## triclinic C16H16Cl4N2O6U in P-1
r2SCAN+rVV10 results
single-crystal elastic constant C11: 42.7 GPa
single-crystal elastic constant C12: 8.1 GPa
single-crystal elastic constant C13: 28.8 GPa
single-crystal elastic constant C22: 18.4 GPa
single-crystal elastic constant C23: 10.7 GPa
single-crystal elastic constant C33: 36.4 GPa